DFT results

r2SCAN+D3(BJ) gives a neutral S vacancy (next to 2 Hf and 1 Zr) in Hf3ZrS2Se6 in Cm (36-atom cell, from the pure elements) an E_form of 4.1 eV. PBEsol+DMFT predicts that MnFe8 in I4/mmm has a maximum dynamically screened moment of a d shell in the paramagnetic state of 1.748 μB and a max. instantaneous d moment of 2.593 μB. PBEsol predicts that Rb substituting for K in K2RuF2Cl4 in C2/m (1 in 8) has a unit-cell edge length a of 11.11 Å, a cell length b of 6.955 Å, a c-axis lattice parameter of 6.888 Å, a mean distance between the dopant and the closest atom of 2.845 Å and a change in cell volume per atom of 1.179 %. r2SCAN+rVV10 gives Pd5NiGeSi2 in Amm2 a formation energy from the elements of -0.6 eV atom⁻¹. HSE06 predicts that PtCu6 (10-11) in R-3 (12.9 Å film) has a calculated VBM–CBM gap of 0.0 eV. PBEsol predicts that Zr3RuFe2 (101) in P4/mmm (9.0 Å film) has a density of electronic states g(E) within roughly 0.2 eV on either side of the Fermi level of 0.854 states/eV per atom and a largest local spin magnetic moment μ_spin of 0.736 μB. RPA@r2SCAN gives ordered Cd0.25Hg0.75O in Pm a formation energy from the elements of -0.6 eV atom⁻¹. vdW-DF-C09 gives a sheet of VSnS2Se2 in P2/m (1 layer) a workfunction of 5.7 eV. rev-vdW-DF2 predicts that a 2D form of chromium(III) oxychloride (CrOCl) in Pmmn (2 layers) has a net spin moment of 1.0 μB/atom. rSCAN predicts that a V(O) (q = 0) center (site 1 of 4) in AsNbO4 in Pc (24-atom cell) (remark: doubtful) has a calculated maximum gap around the Fermi energy of 1.346 eV. PBEsol predicts that an Au(Li) center in Li2BaMg2Si2 in R-3m (1 in 14) has a substitution energy E_sub of -0.5 eV. SevenNet-0 (machine-learned potential) gives a F(i) (q = 0) center in NaCaYF6 in P3 (27-atom cell, from the pure elements) an E_form of 0.5 eV. HSE06 predicts that a Te(As) center in Rb4PtAs2 in R-3m (1 in 8) has a density of electronic states g(E) within roughly 0.4 eV on either side of the Fermi level of 0.619 states/eV per atom. r2SCAN+SOC gives a Zr(Hf) (q = 0) center in Sc4Hf3ZrN8 in R-3m (32-atom cell, from the pure elements) (remark: doubtful: it includes the strain energy of another functional's geometry) an E_form of 0.0 eV. r2SCAN+D4 gives a Sb(Te) center (4-fold site) in K2Te5 in C2/m (1 in 20) (remark: doubtful: the moment doesn't fit the electron count, so bands are partly filled on this k-mesh) a total magnetization of the cell of 0.750 μB and a largest local spin magnetic moment μ_spin of 0.063 μB. SCAN+rVV10 predicts that a Te(Se) center (site 2 of 3) in ordered InSe0.5S0.5 in P3m1 (1 in 9) has a calculated maximum gap around the Fermi energy of 0.742 eV and a calculated energy separation between the highest filled and lowest empty states of 0.742 eV. PBEsol gives the (010) surface of Pt3SSe3Te2 in Cm (5.8 Å film) a workfunction of 5.0 eV. LDA gives B4PAsSb2 (11-20) in R3m (3.5 Å film) a VBM depth below vacuum of 5.4 eV. AK13 predicts that In3Al3As4Sb2 in Cm has a calculated maximum gap around the Fermi energy of 0.865 eV and a calculated energy separation between the highest filled and lowest empty states of 0.865 eV. r2SCAN gives InBP2 (11-20) in R3m (9.1 Å film) an average nearest-neighbor distance ⟨dNN⟩ of 2.161 Å, an extent of the slab's atomic coordinates along the surface normal of 8.920 Å and a smallest interatomic separation of 1.894 Å. r2SCAN predicts that Pb substituting for Sb in EuCuSb in P63/mmc (1 in 8) has a spin polarisation of the electronic states near the Fermi level of 96.39 %, a total magnetization of the cell of 55.23 μB and a largest local spin magnetic moment μ_spin of 6.894 μB. optB88-vdW gives Y8Ge3PS4 in R-3m a density of electronic states g(E) within roughly 0.4 eV on either side of the Fermi level of 0.220 states/eV per atom. GAM predicts that the (010) surface of Mn2ZrWO8 in Cmmm (10.5 Å film) (remark: not the ground state) has a largest local spin magnetic moment μ_spin of 3.839 μB. PBEsol predicts that an I(S) center (site 3 of 3) in Hf2PtS6 in P-3m1 (1 in 24) (remark: doubtful) has a total magnetization of the cell of 0.237 μB and a largest local spin magnetic moment μ_spin of 0.060 μB. HSE06 predicts that the (10-10) surface of LaPdCd in P-62m (6.6 Å film) has a workfunction of 2.9 eV. r2SCAN+SOC predicts that Sn3Sb2As in I4/mmm (remark: doubtful: it includes the strain energy of another functional's geometry) has a formation energy from the elements of 0.0 eV atom⁻¹. PBEsol gives InAl5As6 in C2 a calculated maximum gap around the Fermi energy of 1.352 eV and a calculated energy separation between the highest filled and lowest empty states of 1.352 eV. HISS predicts that the (110) surface of alpha-NaVO3 in C2/c (13.8 Å film) (remark: doubtful: it includes the strain energy of another functional's geometry) has a surface energy σ of 0.3 J/m2. r2SCAN+D3(BJ) gives In substituting for Ca in Ca2SnO4 in Pbam (1 in 8) a calculated maximum gap around the Fermi energy of 2.914 eV and a calculated energy separation between the highest filled and lowest empty states of 0.000 eV. Experiment gives undoped Ca2SnO4 (Pbam) a band gap of 5.05 eV. N12-SX gives MgAg2SiSSe3 in Cm a calculated VBM–CBM gap of 2.0 eV. GW (G₀W₀@r2SCAN) predicts that a neutral In-on-Al antisite (site 2 of 2) in InAlN2 in R3m (32-atom cell) has a calculated maximum gap around the Fermi energy of 1.356 eV and a calculated energy separation between the highest filled and lowest empty states of 1.356 eV. Experimentally, Al0.5In0.5N (alloy, wurtzite, P63mc) has an optical gap of 2.56 eV (film, sputtered on sapphire, degenerate n-type 10^20-10^21 cm-3, Burstein-Moss shifted). PBEsol predicts that the (11-20) surface of In2Ga3PSb4 in R3m (6.5 Å film) has an electron affinity χ of 4.6 eV.